Simulation summary

orthorhombic K3Pt2O4 [Cmcm] | r2SCAN | main component Vzz of the EFG tensor at O: -7.44 ×10²¹ V/m² | EFG asymmetry (O): 0.73 | magnitude of e²qQ/h at the O site: 4.61 MHz | frequency of the uppermost O NQR line: 1.27 MHz
orthorhombic Tl3CoCl6 [Cmc21] | r2SCAN+U+rVV10 | main component Vzz of the EFG tensor at Co: -0.96 ×10²¹ V/m² | EFG asymmetry (Co): 0.15 | magnitude of e²qQ/h at the Co site: 9.73 MHz | frequency of the uppermost Co NQR line: 2.08 MHz
tetragonal Pt2AuB2 [I4/mmm] | r2SCAN | main component Vzz of the EFG tensor at B: -0.97 ×10²¹ V/m² | EFG asymmetry (B): 0.00 | magnitude of e²qQ/h at the B site: 0.949 MHz | frequency of the uppermost B NQR line: 0.475 MHz
rhombohedral BaAgAl2 [R-3m] | r2SCAN | main component Vzz of the EFG tensor at Ba: -6.16 ×10²¹ V/m² | EFG asymmetry (Ba): 0.00 | magnitude of e²qQ/h at the Ba site: 35.1 MHz | frequency of the uppermost Ba NQR line: 17.6 MHz | main component Vzz of the EFG tensor at Ag: 7.49 ×10²¹ V/m² | EFG asymmetry (Ag): 0.00
orthorhombic ScTi2Pd2In3 [Amm2] | r2SCAN | main component Vzz of the EFG tensor at Sc: 2.76 ×10²¹ V/m² | EFG asymmetry (Sc): 0.54 | magnitude of e²qQ/h at the Sc site: 14.7 MHz | frequency of the uppermost Sc NQR line: 3.05 MHz | main component Vzz of the EFG tensor at Ti: 3.30 ×10²¹ V/m² | EFG asymmetry (Ti): 0.54
monoclinic RbAgSrI4 [P21/m] | r2SCAN+rVV10 | main component Vzz of the EFG tensor at Rb: -2.22 ×10²¹ V/m² | EFG asymmetry (Rb): 0.40 | magnitude of e²qQ/h at the Rb site: 7.18 MHz | frequency of the uppermost Rb NQR line: 3.69 MHz | main component Vzz of the EFG tensor at Ag: -1.81 ×10²¹ V/m² | EFG asymmetry (Ag): 0.83
tetragonal La4GeTe3 [I4/mmm] | r2SCAN+rVV10 | main component Vzz of the EFG tensor at Ge: -4.31 ×10²¹ V/m² | EFG asymmetry (Ge): 0.00 | magnitude of e²qQ/h at the Ge site: 20.4 MHz | frequency of the uppermost Ge NQR line: 3.41 MHz
Cs2RbAgBr5 [Cmc21] | r2SCAN+rVV10 | main component Vzz of the EFG tensor at Rb: -4.46 ×10²¹ V/m² | EFG asymmetry (Rb): 0.94 | magnitude of e²qQ/h at the Rb site: 14.4 MHz | frequency of the uppermost Rb NQR line: 8.18 MHz | main component Vzz of the EFG tensor at Ag: 8.37 ×10²¹ V/m² | EFG asymmetry (Ag): 0.64
monoclinic Rb4H2IBr [P2/m] | r2SCAN+rVV10 | main component Vzz of the EFG tensor at I: 5.60 ×10²¹ V/m² | EFG asymmetry (I): 0.33 | magnitude of e²qQ/h at the I site: 93.2 MHz | frequency of the uppermost I NQR line: 27.4 MHz | main component Vzz of the EFG tensor at Br: 3.95 ×10²¹ V/m² | EFG asymmetry (Br): 0.28
tetragonal HfZrCu2 [P4/mmm] | r2SCAN | main component Vzz of the EFG tensor at Hf: 3.94 ×10²¹ V/m² | EFG asymmetry (Hf): 0.00 | magnitude of e²qQ/h at the Hf site: 321 MHz | frequency of the uppermost Hf NQR line: 68.8 MHz | main component Vzz of the EFG tensor at Zr: -2.14 ×10²¹ V/m² | EFG asymmetry (Zr): 0.00
orthorhombic BaSrRh2In4 [Amm2] | r2SCAN | main component Vzz of the EFG tensor at Ba: 5.71 ×10²¹ V/m² | EFG asymmetry (Ba): 0.41 | magnitude of e²qQ/h at the Ba site: 32.6 MHz | frequency of the uppermost Ba NQR line: 16.8 MHz | main component Vzz of the EFG tensor at Sr: -5.98 ×10²¹ V/m² | EFG asymmetry (Sr): 0.96
monoclinic RbTiTe2 [C2/c] | r2SCAN+rVV10 | main component Vzz of the EFG tensor at Rb: 0.85 ×10²¹ V/m² | EFG asymmetry (Rb): 0.42 | magnitude of e²qQ/h at the Rb site: 2.76 MHz | frequency of the uppermost Rb NQR line: 1.42 MHz | main component Vzz of the EFG tensor at Ti: -3.59 ×10²¹ V/m² | EFG asymmetry (Ti): 0.23
monoclinic Y6PtP2S3 [C2/m] | r2SCAN | main component Vzz of the EFG tensor at P: 0.65 ×10²¹ V/m² | EFG asymmetry (P): 0.35
orthorhombic La2Ga4Al3 [Cmce] | r2SCAN | main component Vzz of the EFG tensor at La: 3.66 ×10²¹ V/m² | EFG asymmetry (La): 0.13 | magnitude of e²qQ/h at the La site: 18.2 MHz | frequency of the uppermost La NQR line: 3.90 MHz
CaSnTeO6 [P-31c] | r2SCAN | main component Vzz of the EFG tensor at Te: 3.35 ×10²¹ V/m² | EFG asymmetry (Te): 0.00 | main component Vzz of the EFG tensor at O: 10.2 ×10²¹ V/m² | EFG asymmetry (O): 0.87 | magnitude of e²qQ/h at the O site: 6.30 MHz | frequency of the uppermost O NQR line: 1.70 MHz
cubic TiVF6 [Fm-3m] | r2SCAN+U | main component Vzz of the EFG tensor at Ti: 0.00 ×10²¹ V/m² | main component Vzz of the EFG tensor at V: 0.00 ×10²¹ V/m² | main component Vzz of the EFG tensor at F: 8.90 ×10²¹ V/m² | EFG asymmetry (F): 0.00